Q: What does r2SCAN+rVV10 give for rs-ZnS with 16.7 cation% Mg (unstressed, disorder represented by a single Zn40Mg8S48 quasirandom cell)?
A: The cell volume divided by the number of cation sites is 32.71 Å³.

Q: What does r2SCAN+rVV10 give for the etch step F(g) → F (on the site's own Ge), with none of the surface's bonds parted (the first reaction of F• near the Ge-Ge back bond of (*Ge)3GeCl) on Cl/Ge(111) at a coverage of one Cl on every top-layer Ge atom (in-plane cell area of 1.25 nm²) (remark: a state is metallic, and so sensitive to the k-mesh; the etchant has already bound at the start; the saddle may be that of another motion)?
A: The Ge-F distance at the transition state (a bond that the reaction forms) is 2.09 Å.

Task: estimate the DFT-r2SCAN result for a Ga vacancy with added H near the interface of Al2O3 on As-terminated In0.5Ga0.5As(001) (5.4 Å into the In0.5Ga0.5As from interface 1, the upper As-terminated (001) face of In0.5Ga0.5As against Al2O3) (remark: one site in one model; the defect moves or rebonds away from this site; not checked against measurements).
Answer: passivation reaction energy relative to H2 molecules, with the Fermi level at In0.5Ga0.5As midgap (negative if exothermic) 0.05 eV

Task: estimate the DFT-r2SCAN result for the 13 O atoms (those within 4 Å of the defect) at an O vacancy holding one H (charge +1; as H on metal; the missing O was bonded to 1 In and 2 Ga; nearest metals Ga at 1.7 Å, In at 2.2 Å, Ga at 2.8 Å, Ga at 3.0 Å and Ga at 3.3 Å) in amorphous indium-gallium oxide (1:5 In:Ga) (remark: not checked against measurements; a learned potential made the glass; includes a lasting rearrangement of the glass; without the cell's charged background, about 0.2 eV higher per unit of positive charge).
Answer: mean initial-state O 1s core-level shift (CLS) in binding energy vs. the same atoms without the defect 0.11 eV